DFT results

- Rb2SrHfO4 (space group P2/c): r2SCAN+rVV10 mass density 6.17 g/cm3, energy relative to the most stable decomposition products 5 meV atom⁻¹, E_coh 5.52 eV/atom
- Ru2Al2Si (space group I4mm): r2SCAN K_0 213 GPa
- LuAcSe3 (space group Pnma): DD-r2SCANH with spin-orbit coupling calculated E_g 3.22 eV
- ThRu3 (space group P4/mbm): r2SCAN total magnetic moment per atom 0.00 μB per atom
- Bi3SeS3 (space group P21/m): r2SCAN+rVV10 shear modulus G 15 GPa, modulus of elasticity in tension 40 GPa
- Ni2Al5Se2 (space group R-3m): r2SCAN K_0 41 GPa
- Bi2SnS4 (space group R-3m), neutral Bi-site vacancy (V_Bi), Bi-rich: r2SCAN formation energy E_f 2.05 eV
- InNbMoO7 (space group Pca21): r2SCAN+rVV10 E_f -2.31 eV/atom
- RbSr3AsI4 (space group P21/m): r2SCAN volume per atom 44.1 A^3/atom
- Ga2Ge2O7 (space group P-1), (011) surface: r2SCAN surface energy 1.20 J/m²
- Mg4In2N (space group Cmmm): r2SCAN volume per atom 18.1 A^3/atom
- Zr4NbAgIn2 (space group I4/mcm): r2SCAN E_f -0.20 eV/atom